First-principles data

With LAK on r2SCAN geometries, we obtain for an O atom (bonded to 1 In and 2 Ga at 1.85 to 2.13 Å) (the highest in coupling of 3 such) in amorphous indium gallium oxide with an atomic In:Ga ratio of 1:2 (quenched, defect-free, sample ID 8) (remark: such values missed their lab check; a learned potential made the glass) a ¹⁷O quadrupole coupling C_Q (eQV_zz/h) of 5.56 MHz.
With LAK on r2SCAN geometries, we obtain for an O atom (bonded to 2 In and 1 Ga; 2.99 Å from the defect) at interstitial H (charge -1; as a hydroxyl; nearest metals In at 2.8 Å, In at 2.8 Å, In at 3.0 Å, In at 3.0 Å and In at 3.2 Å) in amorphous indium gallium oxide with an atomic In:Ga ratio of 2:1 (remark: such values missed their lab check; a learned potential made the glass; metals trap two of the electrons, and in HSE06 such forms are almost never as stable as charge +1; includes a lasting rearrangement of the glass) a ¹⁷O quadrupole coupling C_Q (eQV_zz/h) of 5.62 MHz.
With r2SCAN with semicore states, we obtain for an O atom (bonded to 2 Ga and 1 Zn at 1.83 to 1.91 Å) in amorphous gallium zinc oxide with an atomic Ga:Zn ratio of 5:1 (quenched, defect-free, sample ID 3) (remark: such values missed their lab check; a learned potential made the glass) a ¹⁷O quadrupole coupling C_Q (eQV_zz/h) of 4.53 MHz.
Calculations on an O atom (bonded to 1 In and 2 Ga; 3.83 Å from the defect) at interstitial H (charge -1; as a hydroxyl; nearest metals In at 2.5 Å, In at 2.6 Å, In at 2.8 Å, In at 3.0 Å and In at 3.3 Å) in amorphous indium gallium oxide with an atomic In:Ga ratio of 3:1 with LAK on r2SCAN geometries (remark: such values missed their lab check; a learned potential made the glass; it may ionize in a larger cell; metals trap two of the electrons, and in HSE06 such forms are almost never as stable as charge +1) yield a ¹⁷O quadrupole coupling C_Q (eQV_zz/h) of 4.78 MHz.
Calculations on an O atom (bonded to 4 Zn; 2.87 Å from the defect) at interstitial H (charge -1; as a hydroxyl; nearest metals Ga at 2.4 Å, In at 2.5 Å, Ga at 2.5 Å, Zn at 2.6 Å and Zn at 2.6 Å) in amorphous indium gallium zinc oxide with an atomic ratio of In:Ga:Zn = 5:1:6 with HSE06 on r2SCAN geometries (remark: such values missed their lab check; a learned potential made the glass; it may ionize in a larger cell; metals trap two of the electrons, and in HSE06 such forms are almost never as stable as charge +1; includes a lasting rearrangement of the glass) yield a ¹⁷O quadrupole coupling C_Q (eQV_zz/h) of 1.63 MHz.
With r2SCAN with semicore states, we obtain for an O atom (bonded to 4 In at 2.10 to 2.39 Å) in amorphous indium zinc oxide with an atomic In:Zn ratio of 5:1 (quenched, defect-free, sample ID 3) (remark: such values missed their lab check; a learned potential made the glass; the sign means little, as η is near 1) a ¹⁷O quadrupole coupling C_Q (eQV_zz/h) of -1.40 MHz.
Calculations on an O atom (bonded to 1 Ga and 3 Zn; 3.68 Å from the defect) at an O vacancy with one H 2.2 Å away (charge -1; as H on metal; the missing O was bonded to 1 Ga and 3 Zn; the metals nearest to the vacant site are Ga at 1.5 Å, Zn at 1.7 Å, Zn at 1.8 Å, Zn at 2.0 Å and Ga at 3.3 Å) in amorphous gallium zinc oxide with an atomic Ga:Zn ratio of 1:1 with DFT-r2SCAN (remark: such values missed their lab check; a learned potential made the glass; metals trap two of the electrons) yield a ¹⁷O quadrupole coupling C_Q (eQV_zz/h) of 1.70 MHz and an electric-field-gradient (EFG) asymmetry η of 0.84.
Calculations on an O atom (bonded to 2 In and 2 Zn at 1.92 to 2.15 Å) in amorphous indium gallium zinc oxide with an atomic ratio of In:Ga:Zn = 2:3:1 (quenched, defect-free, sample ID 8) with r2SCAN with semicore states (remark: such values missed their lab check; a learned potential made the glass) yield a ¹⁷O quadrupole coupling C_Q (eQV_zz/h) of -2.26 MHz.
With HSE06 on r2SCAN geometries, we obtain for an O atom (bonded to 3 Ga; 1.60 Å from the defect) at an O vacancy holding two H (charge +2; as one H on metal and a hydroxyl; the missing O was bonded to 3 Ga; nearest metals Ga at 1.7 Å, Ga at 2.1 Å, Ga at 2.9 Å, Ga at 3.3 Å and Ga at 3.4 Å) in amorphous Ga2O3 (remark: such values missed their lab check; a learned potential made the glass; the sign means little, as η is near 1) a ¹⁷O quadrupole coupling C_Q (eQV_zz/h) of -4.04 MHz.
With DFT-r2SCAN, we obtain for an O atom (bonded to 1 In and 3 Zn; to 1 In and 4 Zn without the defect; 2.77 Å from the defect) at an O vacancy holding one H (charge -1; as H on metal; the missing O was bonded to 1 In and 3 Zn; nearest metals In at 1.7 Å, Zn at 1.9 Å, Zn at 2.0 Å, Zn at 2.2 Å and Zn at 3.1 Å) in amorphous indium zinc oxide with an atomic In:Zn ratio of 1:3 (remark: such values missed their lab check; a learned potential made the glass; it may ionize in a larger cell; metals trap two of the electrons, and in HSE06 such forms are almost never as stable as charge +1) a ¹⁷O quadrupole coupling C_Q (eQV_zz/h) of 2.69 MHz and an electric-field-gradient (EFG) asymmetry η of 0.28.
With r2SCAN with semicore states, we obtain for an O atom (bonded to 1 Ga and 2 Zn at 1.87 to 1.96 Å) in amorphous indium gallium zinc oxide with an atomic ratio of In:Ga:Zn = 1:3:6 (quenched, defect-free, sample ID 7) (remark: such values missed their lab check; a learned potential made the glass) a ¹⁷O quadrupole coupling C_Q (eQV_zz/h) of 4.94 MHz.
With LAK on r2SCAN geometries, we obtain for an O atom (bonded to 3 In at 2.11 to 2.20 Å) in amorphous indium gallium zinc oxide with an atomic ratio of In:Ga:Zn = 3:2:1 (quenched, defect-free, sample ID 8) (remark: such values missed their lab check; a learned potential made the glass) a ¹⁷O quadrupole coupling C_Q (eQV_zz/h) of 5.08 MHz.
Calculations on an O atom (bonded to 1 In and 2 Ga at 1.85 to 2.08 Å) in amorphous indium gallium oxide with an atomic In:Ga ratio of 1:5 (quenched, defect-free, sample ID 6) with LAK on r2SCAN geometries (remark: such values missed their lab check; a learned potential made the glass) yield a ¹⁷O quadrupole coupling C_Q (eQV_zz/h) of 5.05 MHz.
Calculations on an O atom (bonded to 2 Ga and 1 Zn; 3.14 Å from the defect) at an O vacancy (charge 0; the missing O was bonded to 3 Ga; nearest metals Ga at 1.5 Å, Ga at 1.9 Å, Ga at 2.2 Å, Ga at 3.1 Å and Zn at 3.4 Å) in amorphous gallium zinc oxide with an atomic Ga:Zn ratio of 2:1 with DFT-r2SCAN (remark: such values missed their lab check; a learned potential made the glass; includes a lasting rearrangement of the glass) yield a ¹⁷O quadrupole coupling C_Q (eQV_zz/h) of 4.13 MHz and an electric-field-gradient (EFG) asymmetry η of 0.19.
With HSE06 on r2SCAN geometries, we obtain for an O atom (bonded to 2 Ga and 1 Zn; 2.85 Å from the defect) at an O vacancy (charge +2; the missing O was bonded to 1 In and 3 Ga; nearest metals In at 2.0 Å, Ga at 2.3 Å, Ga at 2.3 Å, Ga at 2.6 Å and Ga at 3.4 Å) in amorphous indium gallium zinc oxide with an atomic ratio of In:Ga:Zn = 1:2:1 (remark: such values missed their lab check; a learned potential made the glass; includes a lasting rearrangement of the glass) a ¹⁷O quadrupole coupling C_Q (eQV_zz/h) of 5.69 MHz.
With DFT-r2SCAN, we obtain for an O atom (neighbours Ga at 1.89 Å (which has 5 O), Ga at 1.93 Å (5 O), Zn at 1.95 Å (4 O), Zn at 2.38 Å (4 O); 3.98 Å from the defect) at an O vacancy holding two H (charge 0; as two H on metals; the missing O was bonded to 2 Ga and 1 Zn; nearest metals Zn at 1.7 Å, Ga at 2.3 Å, Ga at 2.3 Å, Zn at 3.4 Å and Ga at 3.4 Å) in amorphous gallium zinc oxide with an atomic Ga:Zn ratio of 1:2 (remark: such values missed their lab check; a learned potential made the glass) a ¹⁷O quadrupole coupling C_Q (eQV_zz/h) of 3.75 MHz and an electric-field-gradient (EFG) asymmetry η of 0.45.